Within transition-state theory on r2SCAN+rVV10, the reaction WCl5 → WCl4* + Cl* at a full inhibitor layer of acetylacetone (enol) (bound by Hacac → C5H7O2* + ½ H2; 2.7 per nm²) on clean W(110) (surface cell area 1.48 nm², p = 10 Pa) (remark: not checked against measurements; from a constrained structure, not a true saddle; the adsorbed precursor is ionized, so this holds only at about one per cell; the top may be a constrained point on the way into the layer; with estimated vibrations) is found to have a log10 of the prefactor of the reaction from the adsorbed state in s⁻¹ (400 °C) of 13.0 and a log10 of the rate constant of the reaction from the adsorbed state in s⁻¹ (400 °C) of 6.0.
The reaction [C2H3O2]* + HfI4 → I* + [C2H3O2]HfI3 at a full inhibitor layer of acetic acid (bound by AcOH + NH2* → C2H3O2* + NH3; 4.3 per nm²) on amorphous Si3N4 with 4.3 NH2 and 4.3 NH per nm² (1.16 nm² cell, gas at 10 Pa) was studied in transition-state theory on r2SCAN+rVV10 (remark: not checked against measurements; its edge-sharing tetrahedra may be unusually reactive; one patch of a glass that a learned potential made; the slab has a lower form; with estimated vibrations), where its log10 of the prefactor of the reaction from the adsorbed state in s⁻¹ (250 °C) equals 13.1 and its log10 of the rate constant of the reaction from the adsorbed state in s⁻¹ (250 °C) equals -15.2.
The reaction Hf(NMe2)4 → Hf(NMe2)3* + NMe2* (Hf(NMe2)4 = tetrakis(dimethylamido)hafnium) at a full inhibitor layer of methanesulfonic acid (bound by MeSO3H → CH3SO3* + ½ H2; 5.7 per nm²), less one molecule per cell, on clean Ru(0001) (surface cell area 1.57 nm², p = 10 Pa) was studied in transition-state theory on r2SCAN+rVV10 (remark: not checked against measurements; from a constrained structure, not a true saddle; with estimated vibrations), where its log10 of the prefactor of the reaction from the adsorbed state in s⁻¹ (250 °C) equals 13.1 and its log10 of the rate constant of the reaction from the adsorbed state in s⁻¹ (250 °C) equals -34.1.
Within transition-state theory on r2SCAN+rVV10, the reaction O-[C5H15N2Si]* + Ru(EtCp)2 → O-Ru(EtCp)* + [C5H15N2Si]EtCp (Ru(EtCp)2 = bis(ethylcyclopentadienyl)ruthenium) at a full inhibitor layer of tris(dimethylamino)(methyl)silane (bound by SiMe(NMe2)3 + H* → SiC5H15N2* + C2H7N; 0.7 per nm²) on methyl-functionalized amorphous SiO2 (model of SiOCH) with 2.8 Si-CH3/nm² and 1.4 OH/nm² (surface cell area 1.45 nm², p = 10 Pa) (remark: not checked against measurements; from a constrained structure, not a true saddle; one patch of a glass that a learned potential made; the slab may have a lower form; with estimated vibrations) is found to have a log10 of the prefactor of the reaction from the adsorbed state in s⁻¹ (250 °C) of 13.2 and a log10 of the rate constant of the reaction from the adsorbed state in s⁻¹ (250 °C) of -26.6.
The reaction O-H* + MoCp2H2 → O-MoH2(C5H5)* + CpH (MoCp2H2 = bis(cyclopentadienyl)dihydridomolybdenum) at a full inhibitor layer of (dimethylamino)trimethylsilane (bound by SiMe3(NMe2) + H* → SiC3H9* + C2H7N; 2.7 per nm²) on non-crystalline Al2O3 with 7.2 surface OH groups per square nanometer (surface cell area 1.11 nm², p = 10 Pa) was studied in transition-state theory on r2SCAN+rVV10 (remark: not checked against measurements; from a constrained structure, not a true saddle; one patch of a glass that a learned potential made; the slab has a lower form; with estimated vibrations), where its log10 of the prefactor of the reaction from the adsorbed state in s⁻¹ (250 °C) equals 12.3 and its log10 of the rate constant of the reaction from the adsorbed state in s⁻¹ (250 °C) equals -30.4.
Within transition-state theory on r2SCAN+rVV10, the reaction O-H* + MoCl5 → O-MoCl4* + HCl at a full inhibitor layer of ethanol (bound by EtOH + OH* → C2H5O* + H2O; 3.4 per nm²) on Mo native oxide, modeled as a-MoO3 with 4.1 OH/nm² (surface cell area 1.46 nm², p = 10 Pa) (remark: not checked against measurements; from a constrained structure, not a true saddle; one patch of a glass that a learned potential made; the products lie above the transition state; with estimated vibrations) is found to have a log10 of the prefactor of the reaction from the adsorbed state in s⁻¹ (400 °C) of 13.2 and a log10 of the rate constant of the reaction from the adsorbed state in s⁻¹ (400 °C) of 5.5.
Within transition-state theory on r2SCAN+rVV10, the reaction [C5H7O2]* + HfCp(NMe2)3 → NMe2* + [C5H7O2]Hf(C5H5)(NMe2)2* (HfCp(NMe2)3 = (cyclopentadienyl)tris(dimethylamido)hafnium) at a full inhibitor layer of acetylacetone (enol) (bound by Hacac → C5H7O2* + ½ H2; 2.7 per nm²) on clean Cu(111) (surface cell area 1.48 nm², p = 10 Pa) (remark: not checked against measurements; an unconfirmed saddle; with estimated vibrations) is found to have a log10 of the prefactor of the reaction from the adsorbed state in s⁻¹ (250 °C) of 12.7 and a log10 of the rate constant of the reaction from the adsorbed state in s⁻¹ (250 °C) of 0.1.
Within transition-state theory on r2SCAN+rVV10, the reaction [C4H9S]* + Hf(NMe2)4 → NMe2* + [C4H9S]Hf(NMe2)3 (Hf(NMe2)4 = tetrakis(dimethylamido)hafnium) at a full inhibitor layer of butanethiol (bound by BuSH + OH* → C4H9S* + H2O; 3.3 per nm²), less one molecule per cell, on non-crystalline HfO2 with 6.7 surface OH groups per square nanometer (surface cell area 1.19 nm², p = 10 Pa) (remark: not checked against measurements; from a constrained structure, not a true saddle; one patch of a glass that a learned potential made; the products lie above the transition state; the top may be a constrained point on the way into the layer; with estimated vibrations) is found to have a log10 of the prefactor of the reaction from the adsorbed state in s⁻¹ (250 °C) of 16.0 and a log10 of the rate constant of the reaction from the adsorbed state in s⁻¹ (250 °C) of 9.3.
Within transition-state theory on r2SCAN+rVV10, the reaction Ru(tmm)(CO)3 → Ru(tmm)(CO)2* + CO (Ru(tmm)(CO)3 = tricarbonyl(trimethylenemethane)ruthenium) at a full inhibitor layer of acetic acid (bound by AcOH + OH* → C2H3O2* + H2O; 4.5 per nm²) on m-ZrO2(-111) hydroxylated with 4.5 bridging OH nm⁻² (surface cell area 1.33 nm², p = 10 Pa) (remark: not checked against measurements; from a constrained structure, not a true saddle; with estimated vibrations) is found to have a log10 of the prefactor of the reaction from the adsorbed state in s⁻¹ (250 °C) of 13.1 and a log10 of the rate constant of the reaction from the adsorbed state in s⁻¹ (250 °C) of -21.0.
The reaction MoO2Br2 → MoO2Br* + Br* at a full inhibitor layer of acetylacetone (enol) (bound by Hacac → C5H7O2* + ½ H2; 3.3 per nm²) on clean Mo(110) (surface cell area 1.54 nm², p = 10 Pa) was studied in transition-state theory on r2SCAN+rVV10 (remark: not checked against measurements; from a constrained structure, not a true saddle; the adsorbed precursor is ionized, so this holds only at about one per cell; the inhibitors move aside, over an unknown barrier; the top may be a constrained point on the way into the layer; with estimated vibrations), where its log10 of the prefactor of the reaction from the adsorbed state in s⁻¹ (400 °C) equals 12.2 and its log10 of the rate constant of the reaction from the adsorbed state in s⁻¹ (400 °C) equals -2.2.
Within transition-state theory on r2SCAN+rVV10, the reaction BuCHCH2 → C6H11* + H* (by C-H scission, with the H going to the surface's N; BuCHCH2 = 1-hexene) on TiN(100) (clean surface) (surface cell area 1.16 nm², p = 10 Pa) (remark: this method missed its lab check on sticking probabilities; crowded by its periodic images; with estimated vibrations) is found to have a log10 of the prefactor of the reaction from the adsorbed state in s⁻¹ (250 °C) of 12.7 and a log10 of the rate constant of the reaction from the adsorbed state in s⁻¹ (250 °C) of 3.5.
Within transition-state theory on r2SCAN+rVV10, the reaction Hf(NMe2)4 → C8H23HfN4* + H* (by C-H scission; Hf(NMe2)4 = tetrakis(dimethylamido)hafnium) at a full inhibitor layer of aniline (bound by aniline → aniline*; 1.8 per nm²) on clean Pt(111) (surface cell area 1.67 nm², p = 10 Pa) (remark: not checked against measurements; with estimated vibrations) is found to have a log10 of the prefactor of the reaction from the adsorbed state in s⁻¹ (250 °C) of 13.1 and a log10 of the rate constant of the reaction from the adsorbed state in s⁻¹ (250 °C) of 3.6.